DFT results

When a Ga atom (bonded to 4 O at 1.84 to 1.92 Å) in amorphous phase of InGaZnO4 (270 K/ps quench) (sample 8, generated by quenching, no defect introduced) is calculated with HSE06 on r2SCAN geometries (remark: such values missed their lab check; a learned potential made the glass; the sign means little, as η is near 1), the quadrupole coupling C_Q of ⁷¹Ga is -10.8 MHz.
When aqueous-phase oxidative attack of H2O2 on the Ge–Ge bond of a GeH2(OH)-GeH3 cluster representing germanium (3 more waters included explicitly, 1 mol dm⁻³ etchant, oxidation proceeds stepwise) is calculated with r2SCAN-D4/SMD//B3LYP-D4 (remark: this method missed its lab check; ωB97M-V's barriers for Ge and SiGe are far above those from measured etch rates), the Gibbs energy barrier at 25 °C (largest rise from the reactants or any minimum reached first) is 104.5 kJ/mol and the log10 of the Eyring rate per bond in s⁻¹ (25 °C, 1 mol/L of etchant) is -5.5.
We ran RPBE//r2SCAN+rVV10 on the reaction Al(Me2amd)* + F* + H(Me2amd)(g) → Al(Me2amd)2* + HF(g) (Me2amd = N,N'-dimethylacetamidinate) at a top Al atom (originally bonded to 5 F) on 5-fold site of α-AlF3(01-12) (simulation cell with a 1.92 nm² cross-section parallel to the surface) (remark: not checked against measurements; a state may be metastable) and found that its reaction energy of the ligand's uptake is 2.51 eV.
We ran PBEsol on r2SCAN+rVV10 geometries on the anatase polymorph of TiO2 with 1 In and 1 Sb incorporated substitutionally at Ti sites for every 8 formula units (lowest in energy of the arrangements tried, cell shape and volume relaxed, space group P1, parent anatase cell axes with a ≤ b) (remark: not checked against measurements) and found that its mean Born effective charge of Sb along a is 5.63 e, its mean Born effective charge of Sb along b is 5.95 e, its mean Born effective charge of Sb along c is 5.30 e, its mean Born effective charge of O along a is -2.87 e, its mean Born effective charge of O along b is -2.85 e and its mean Born effective charge of O along c is -2.56 e.
We ran PBEsol ΔSCF on r2SCAN+rVV10 geometries on a C atom (bonded to 3 H and Si; C-Si 1.87 Å; one of 3 alike) of intact adsorbed SiMe4 on bare Rh(111) (coverage 1.01 per nm²) (remark: its lab check passed, but had no case like this; the hole is probably overscreened in this small cell; a charge-transfer final state, so the main line may lie higher) and found that its core-level C 1s binding energy (from the Fermi level, calibrated to one measured line) is 284.36 eV.
We ran PBE0-D3(BJ) on r2SCAN+rVV10 geometries on the reaction Hf-O + H2 → Hf-H + H-O of one molecule with one Hf-O bond in a-HfSiO4 (for the bond with the lowest-energy transition state found) (remark: barely checked against measurements; a learned potential made the glass; probably about 0.2 eV too low, to judge by coupled cluster on molecules; the search is unsure in glasses with a metal; the attacked bond doesn't fully break) and found that its activation barrier (from the molecule's lowest state beside the bond) is 0.98 eV.
We ran a collision-limit estimate on PBE0-D3(BJ) on the gas-phase reaction ReI(CO)5 → ReI(CO)4 + CO (remark: not checked against measurements) and found that its log10 of an upper bound on the high-pressure rate constant in s⁻¹ (200 °C) is 2.8, its log10 of an upper bound on the high-pressure rate constant in s⁻¹ (300 °C) is 5.5 and its log10 of an upper bound on the high-pressure rate constant in s⁻¹ (400 °C) is 7.4.
We ran rev-vdW-DF2//r2SCAN+rVV10 on the reaction O-SiMe3* + HfCl4 → O-HfCl3* + SiMe3Cl (inhibitor's displacement; following O-H* + SiMe3(NMe2) → O-SiMe3* + HNMe2; the grafted Si is bonded to one O of the surface) on α-cristobalite SiO2(101) terminated by 4.9 non-geminal single silanol groups per nm² (cell cross-section 1.63 nm² parallel to the surface) (remark: not checked against measurements) and found that its activation barrier (from the adsorbed state) is 1.92 eV, its transition-state energy (relative to the separated reactants) is 1.04 eV, its reverse barrier (from the adsorbed products) is 1.51 eV and its overall barrier (largest rise from any state to a later one, desorption included) is 1.92 eV.